Simulation summary

Formula, Symmetry, Method, DOS at EF [per eV per atom]
Ga3IrZr2, Cm, r2SCAN meta-GGA, 0.54
Zn5AuRh6, Immm, r2SCAN meta-GGA, 0.78
La2Ag3Ga, Imm2, r2SCAN meta-GGA, 0.66
AgPdMg4, F-43m, r2SCAN meta-GGA, 0.42
CrZn8, I4/mmm, r2SCAN meta-GGA, 0.25
NbAg6Cl12, R-3, r2SCAN+rVV10, 0.47
Al2CuIr2CrV2, P-4m2, r2SCAN meta-GGA, 0.39
VNb2Ta3, C2/m, r2SCAN meta-GGA, 1.13
ReHo2C2, Pnma, r2SCAN meta-GGA, 0.37
Sc4Ge2C, I4/mmm, r2SCAN meta-GGA, 0.080
AlZnAu3, Cmcm, r2SCAN meta-GGA, 0.23
Ag4Al, I4/m, r2SCAN meta-GGA, 0.27
Ir2NiTa, P4/mmm, r2SCAN meta-GGA, 0.34
BiSb2Te4, R-3m, r2SCAN+rVV10, 0.49
IrCa2Si3, Fmmm, r2SCAN meta-GGA, 0.47
BaSrNi2As4, Amm2, r2SCAN meta-GGA, 0.35
Ga2FeTi, P4/mmm, r2SCAN meta-GGA, 0.27
Pd5Si3, C2/c, r2SCAN meta-GGA, 0.26
La2SrAs3, P-3m1, r2SCAN+rVV10, 0.84
CoTa4Ge, P4/mcc, r2SCAN meta-GGA, 0.59
CoRu7, P-6m2, r2SCAN meta-GGA, 0.98
UY2As3, I4/mmm, r2SCAN meta-GGA, 0.29
Al3Nb2, Fdd2, r2SCAN meta-GGA, 0.53
MgGa5, P-62m, r2SCAN meta-GGA, 0.37